Computed values

rev-vdW-DF2//r2SCAN+rVV10 gives the reaction W(CO)6 → W(CO)5* + CO (neutral ligand's displacement) on hydroxylated alpha-Al<sub>2</sub>O<sub>3</sub> (0001) surface with 15.3 bridging OH groups per square nanometre (1.37 nm² cell) (remark: not checked against measurements; a lower path may exist) an E<sub>a</sub> (relative to the adsorbed state) of 1.66 eV, a ΔE‡ measured from the infinitely separated reactants of 1.29 eV, a barrier for the back reaction of the adsorbed products of 0.77 eV and a maximum uphill energy along the full pathway through desorption, from any state to any later one of 1.66 eV.
rev-vdW-DF2//r2SCAN+rVV10 gives the etch step (*N)2(*NH)Si(OH) + H2O(g) + NH3(g) → (*N)2Si(OH)2···*NH2 + NH3(g) (H2O adding across the Si-N back bond (to *NH), with NH3 as the proton's relay) on β-Si3N4(0001) with 6.0 NH2 and 6.0 NH per nm² (1.50 nm² cell) (remark: r2SCAN+rVV10 missed its lab check on barriers; a higher saddle may lie on the way; a lower path may exist; the saddle covers only a later part of the step) a forward barrier from the adsorbed state of 2.61 eV and a transition-state energy minus the sum of the isolated reactant energies of 1.70 eV.
r2SCAN ΔSCF on HSE06 geometries predicts that a Si atom (bonded to 1 H at 1.45 Å and 3 O at 1.59 to 1.69 Å; bonded to the added H; 2.3 Å into the amorphous SiO2 from the SiO2/Hf0.5Zr0.5O2 interface nearest the channel's lower face) at interstitial H (charge -1; 2.5 Å into the amorphous SiO2 from the SiO2/Hf0.5Zr0.5O2 interface nearest the channel's lower face) in a stack of Hf<sub>0.5</sub>Zr<sub>0.5</sub>O<sub>2</sub>/SiO<sub>2</sub>/Si(001) (remark: atoms' shifts narrowly missed their lab check; one small model of the interface; atoms move off their sites; the frozen core made Si's shifts 12% too large in test molecules; includes this model's interface dipole) has a Si 2p CLS vs. the average BE inside defect-free Si of 3.50 eV.
DFT-r2SCAN gives O solute at the Σ9(221)[1-10] STGB in bcc W (one solute atom per 0.90 nm²) (remark: not checked against measurements) a ΔE<sub>FS</sub>, interstitial solute from bulk W to the cleaved surface, solute not relocated after cleavage (negative if bound) of -5.05 eV.
DFT-PBEsol gives an SnS-type monolayer of PbGeS2 (Ge and S above, Pb and S below) (in a form that is relaxed from a start with the two planes slid opposite ways, and the metals close together between the chalcogens, on the polar form's lattice) (remark: not checked against measurements) a total-energy difference E − E(polar) of 361.25 meV per 4-atom cell.
rev-vdW-DF2 gives SiH<sub>2</sub>I<sub>2</sub>* ⟶ SiHI<sub>2</sub>* + H* on a 8.8 nm⁻² Cl-precovered, Si-terminated RhSi(011) surface (MnP type, b < a < c) (1.58 nm² cell) (remark: this method missed its lab check on clean surfaces' barriers; no saddle, and the path may rise further) a maximum energy along the proposed reaction path, relative to the adsorbed reactant of 0.51 eV and a proposed-path peak energy vs. separately adsorbed products of 1.42 eV.
r2SCAN-D4/SMD//B3LYP-D4 gives the aqueous cleavage of the Si-O bond of SiF3-OSi(OH)3 (a cluster model of SiO2) by HF (4 further explicit waters, etchant at 1 mol/L, associative path) (remark: this method missed its lab check) a ΔG(isolated reactants → Si–O cleavage TS4) at 25 °C of 5.6 kJ mol⁻¹ and a Gibbs free energy of the product complex relative to the separated reactants at 25 °C of -6.4 kJ mol⁻¹.
r2SCAN molecular dynamics predicts that the recoil ejection of S from the surface of (110) surface of copper, initially bare, with 5.6 sulfur atoms added per square nanometer (kick along the outward normal to the S atom, which has 5 S-Cu bonds to the surface and is outermost, 0.72 nm² cell at 0 K, one trajectory after a recoil of 5.351 eV) has an E<sub>⊥</sub>(S) at t = 9.41 fs of 4.62 eV, an E<sub>⊥</sub>(S) at t = 20.47 fs of 3.08 eV, an E<sub>⊥</sub>(S) at t = 34.8 fs of 1.59 eV, an E<sub>⊥</sub>(S) at t = 50.97 fs of 0.95 eV, an E<sub>⊥</sub>(S) at t = 75.64 fs of 0.51 eV and an E<sub>⊥</sub>(S) at t = 109.61 fs of 0.30 eV.
DFT-PBEsol predicts that zinc blende GaN with Mg on 12.5% of the cation sites and Ge on 12.5% of the cation sites (stress-free, one quasi-random Ga36Mg6Ge6N48 cell) (remark: not checked against measurements) has an E − E<sub>wz</sub> of -11.2 meV per formula unit.
B2GP-PLYP-D3(BJ)//ωB97X-D3(BJ) predicts that the gas-phase dissociative ionization e⁻ + Si(NMe2)(OMe) → Si(OMe) + NMe2⁺ (rearranged) + 2 e⁻ (remark: not checked against measurements) has a reaction threshold energy from thermochemistry at 0 K of 9.68 eV.
optB88-vdW//rev-vdW-DF2 gives Al(CH<sub>3</sub>)<sub>2</sub>Cl* → Al(CH<sub>3</sub>)Cl* + CH<sub>3</sub>* on Al/Ni-terminated NiAl(110) with 22.4 Ni/nm² preadsorbed (0.94 nm² cell) (remark: the same calculation in rev-vdW-DF2 missed its lab check on clean surfaces' barriers; the surface itself rearranges) an E<sub>TS</sub> relative to the gas-phase reactant of -2.22 eV and a ΔE<sub>TS</sub> relative to the clean surface (gas-phase reference for both) of -1.30 eV.
HSE06 on r2SCAN geometries gives an In atom (bonded to 6 O; 3.87 Å from the defect) at interstitial H (charge -1; as H on metal; nearest metals Zn at 1.6 Å, Zn at 1.8 Å, Zn at 2.2 Å, Zn at 3.3 Å and Zn at 3.3 Å) in amorphous ternary oxide containing indium and zinc in a mole ratio of 1 to 5 (remark: such values missed their lab check, which had only other elements; a learned potential made the glass; usually not the lowest form at this charge; includes a lasting rearrangement of the glass) a C_Q(¹¹⁵In) of 113 MHz.